the intermediate in the aqueous cleavage of the Si-Si bond of SiH(OSiH3)2-SiH3 (a cluster model of silicon's native oxide) by water (helped by H3PO4), 3 further explicit waters, etchant at 1 mol/L, associative path; at this point: adduct by ωB97M-V/SMD//B3LYP-D4 => Wiberg bond index of the Si–Si bond to the leaving group 0.91, q_IAO(central Si) 1.20 e, net atomic charge of the leaving Si from IAO population analysis 0.30 e
Fe adatom on free-standing monolayer 2H-MoSe2 by dielectric-dependent range-separated hybrid r²SCAN (remark: such values missed their lab check) => (+/0) CTL above the VBM 1.35 eV, (+/0) CTL below the CBM 1.09 eV, CTL (+1/0) w.r.t. vacuum -4.64 eV
clean rutile TiO2(110), ordered monolayer of the phosphonic acid C11H25O4P (R-PO(OH)2 → RPO3H* + H*, R = 11-hydroxyundecyl, H* on a surface anion), areal density 2.61 nm⁻², 1-molecule supercell by BEEF-vdW on rev-vdW-DF2 geometries (remark: not checked against measurements; sensitive to the slab's thickness) => energy of reaction per attached molecule starting from the unfunctionalised substrate and the gas (negative if downhill) -2.68 eV
diamond-cubic Ge (No. 227), Rh at a substitutional site, lowest-energy configuration for each charge state by HSE (remark: the spin is unsure) => (0/-) CTL above the VBM 0.47 eV, pressure coefficient of the (0/-1) charge transition level with respect to the valence band edge -5 meV/GPa, pressure coefficient of the (0/-1) transition level relative to the conduction band, as depth below the CBM 56 meV/GPa
β-Ga2O3 (space group C2/m) doped with 3.2×10²¹ cm⁻³ Mn (8.33% substitution on the Ga sublattice), periodic neutral impurity centers of C_1h symmetry, 6 O in the first coordination shell, pristine r2SCAN lattice vectors, non-SOC calculation by HSE06 on r²SCAN geometries (remark: not checked against measurements; another form is close in energy, and other methods may prefer it) => mean energy of the lowest Mn d resonance in the minority spin channel of the conduction band relative to the VBM 6.05 eV, bottom of the lowest minority-spin Mn d level in the conduction band, above the valence band edge 5.74 eV, upper band edge of the lowest minority-channel Mn d state in the conduction band relative to the VBM 6.64 eV, fractional occupation of the lowest minority-spin Mn d level in the CB 0.0 %, Mn-projected weight of the lowest spin-minority Mn d state in the conduction band 82 %
the gas-phase oxidative addition Ru(PF3)4 + HCl → RuHCl(PF3)4 by r²SCAN-D4//ωB97X-D3(BJ) (remark: the same calculation in ωB97M-V missed its lab check on transition metals' reaction enthalpies) => 298 K reaction enthalpy -182.6 kJ/mol
MoO2I2/Si2H6 thermal ALD process for Mo on Mo(111), doses: 10 Pa for 2 s then 100 Pa for 10 s, with 5 s purges by a mean-field microkinetic model on r²SCAN+rVV10//rev-vdW-DF2 (worse than guessing on published processes) (remark: this model missed its lab check; a real surface may go on oxidising; no growth of Mo, with solid SiO2 favoured; that may be false, as this functional puts deposition too far uphill; the precursor alone deposits more if its residues can form a compound) => net Mo growth per cycle at 300 °C 0.00 atoms/nm², net Mo growth per cycle at 400 °C 0.00 atoms/nm²
La-doped InGaZnO4 (R3m, 11.1% of In sites substituted, 1.4×10²¹ cm⁻³), crystal with separate Ga and Zn layers, neutral dopants in a periodic supercell, undoped r2SCAN lattice parameters, without SOC by TASK on r²SCAN geometries (remark: not checked against measurements) => root-mean-square matrix element for electron scattering by dopants, multiplied by the cell volume, at wavevector transfer 0.73 Å⁻¹ and 1.51 eV from the band edge 27 eV Å³
amorphous InGaO_x (In/Ga = 1/2), O atom (bonded to 2 In and 1 Ga; 3.32 Å from the defect) at an O vacancy holding one H (charge +1; as H on metal; the missing O was bonded to 3 Ga; nearest metals Ga at 1.9 Å, Ga at 1.9 Å, Ga at 2.6 Å, In at 3.2 Å and Ga at 3.3 Å) by LAK on r²SCAN geometries (remark: such values missed their lab check; a learned potential made the glass) => NQCC C_Q for ¹⁷O 4.48 MHz
Al8SbAs7 (F-43m), Li on Al's site, an ordered alloy, on the 16e site with 4 As neighbours at a mean 2.48 Å by HSE (remark: may be too deep) => (-/2-) CTL above the VBM 0.42 eV, (-/2-) CTL below the CBM 1.24 eV
Mg substituting for Al at the Σ3 (112)[1-10] symmetric tilt grain boundary in CsCl-type RhAl, one solute atom per 0.87 nm² by GGA-PBEsol (remark: not checked against measurements) => free-surface minus interface segregation energy per solute atom (Rice-Wang, negative = embrittling), with the most stable site on either fracture surface -0.30 eV
amorphous InGaO_x (In/Ga = 3/1), In atom (bonded to 5 O; to 4 O without the defect; 3.77 Å from the defect) at an O vacancy (charge +2; the missing O was bonded to 2 In and 2 Ga; nearest metals Ga at 2.3 Å, In at 2.3 Å, Ga at 2.4 Å, In at 2.6 Å and Ga at 3.4 Å) by LAK on r²SCAN geometries (remark: such values missed their lab check, which had only other elements; a learned potential made the glass; includes a lasting rearrangement of the glass) => ¹¹⁵In C_Q -166 MHz
amorphous Ga-Zn oxide (Ga:Zn = 1:1), O atom (bonded to 2 Ga and 1 Zn at 1.84 to 2.07 Å), defect-free, quenched sample 4 by LAK on r²SCAN geometries (remark: such values missed their lab check; a learned potential made the glass) => NQCC C_Q for ¹⁷O 5.31 MHz
Mo substituting for Ti at the (131) twin boundary in C54 TiSi2, one solute atom per 0.73 nm², with a the shortest axis and c the longest by RPBE (remark: not checked against measurements) => free-surface minus interface segregation energy per solute atom (Rice-Wang, negative = embrittling), with the most stable site on either fracture surface -0.14 eV
P on Ta's site in amorphous Ta75Si25, mean over sites by PBEsol on r²SCAN geometries (remark: not checked against measurements; a learned potential made the glass; only 2 sites gave a value; sites were chosen for an easy hop of the host's atom) => attractive interaction energy with a neighbouring Ta vacancy (negative if repulsive) -0.16 eV, barrier to jump into a neighbouring Ta vacancy 0.86 eV, Q − Q_self for the vacancy hop, with Ta as the self-diffusing atom (barrier difference less binding) 0.63 eV
transition state for the gas-phase ligand-exchange reaction SnCl2 + Al(C2H5)3 → Sn(C2H5)Cl + Al(C2H5)2Cl, step 2 of 2 along the singlet reaction coordinate by ωB97X-D3(BJ) => imaginary frequency magnitude 73 cm-1, overall charge on the first reactant's atoms by Hirshfeld (stockholder) partitioning -0.07 e
N(CH3)3 on the Al/Ru-terminated (110) surface of RuAl by detailed balance with unit sticking on optB88-vdW//rev-vdW-DF2 (remark: the same calculation in rev-vdW-DF2 missed its lab check on binding energies) => log₁₀ of the desorption rate coefficient in s⁻¹ at 200 °C 5.5, log₁₀ of the desorption rate coefficient in s⁻¹ at 300 °C 7.4, log₁₀ of the desorption rate coefficient in s⁻¹ at 400 °C 8.7
AlN(0001) with 3/4 ML of F (1 ML = one per top-layer Al atom), surface Al atom (bonded to 3 N, and to C of the adsorbate; 1.9 Å below the adsorbate-free surface's top heavy atom) beside intact adsorbed SiMe3(NMe2), adsorption density 1.00 nm⁻² by HSE06 ΔSCF on r²SCAN+rVV10 geometries (remark: its lab check passed, but had no case like this; the slab has an unscreened polarization field; the slab's own field lowers the top's lines by roughly 0.55 eV against the substrate's; its calibration, in a metal, may not carry over; a bond of the surface opens) => E_B(Al 2p3/2) (adsorbate-free surface E_vac = 0, calibrated to one experimental line) 80.39 eV
bare Pd(111) surface, ordered monolayer of the carboxylic acid C9H18O2 (R-COOH → RCOO* + ½ H2, R = octyl), areal density 4.36 nm⁻², 2-molecule supercell by optB88-vdW on rev-vdW-DF2 geometries (remark: this kind of calculation missed its lab check; r2SCAN+rVV10's magnetism here may be an artefact; such changes were mostly too negative; noisy by about 0.05 eV) => ΔWF upon coating -1.15 eV
Au (Fm-3m), Os on Au's site at the 1/2⟨110⟩ 60° dislocation, Burgers vector 1/2⟨110⟩, line along ⟨110⟩, glide plane (111), one defect per 8.7 Å of line by GGA-PBEsol => shortest interatomic distance to Os at the core 2.73 angstrom, Löwdin Q(Os), core site -0.28 e, lowest-energy site to core center distance 5.8 angstrom, excess Voronoi volume of its most stable site in the clean dislocation core -1.2 %
HfZrO4 (Pc), Ti on Hf's site, net spin 0 μB at charge 0 and 1 μB at charge -1 by r²SCAN (remark: this method missed its lab check) => (0/-) CTL above the VBM 3.28 eV, (0/-) CTL below the CBM 1.19 eV
amorphous InGaO_x (In/Ga = 2/1), O atom (neighbours Ga at 1.84 Å (which has 4 O), In at 2.08 Å (5 O), In at 2.19 Å (5 O); 2.13 Å from the defect) at an O vacancy (charge +2; the missing O was bonded to 2 In and 1 Ga; nearest metals Ga at 2.0 Å, In at 2.3 Å, In at 2.6 Å, Ga at 2.9 Å and Ga at 3.7 Å), smeared by 1 eV, energy axis anchored to the peak position measured for ZnO by r²SCAN with a full core hole (remark: not checked against measurements; a learned potential made the glass) => O K-edge XAS peak cross-section (1st of 3 peaks) 0.91 Mb, O K-edge XAS intensity at the top of peak 2 of 3 (as a cross section) 0.74 Mb, O K-edge NEXAFS cross section at the 3rd of 3 maxima 0.37 Mb
amorphous In-Ga-Zn oxide (In:Ga:Zn = 1:1:2), O atom (bonded to 1 Ga and 2 Zn; 3.01 Å from the defect) at an O vacancy (charge +2; the missing O was bonded to 2 In and 2 Zn; nearest metals Zn at 1.8 Å, In at 2.3 Å, In at 2.3 Å, Zn at 2.8 Å and Ga at 3.3 Å) by HSE06 on r²SCAN geometries (remark: such values missed their lab check; a learned potential made the glass; the sign means little, as η is near 1) => NQCC C_Q for ¹⁷O 3.67 MHz
S on Si's site near the interface of pseudomorphic Si0.75Ge0.25 on Si(001), 3.4 Å deep in Si, measured from interface 1 by r²SCAN (remark: one site in one model; one charge is only metastable; the same calculation in HSE06 missed its lab check) => thermodynamic charge-state transition energy (+2/+1) from the valence band top of Si0.75Ge0.25 -0.02 eV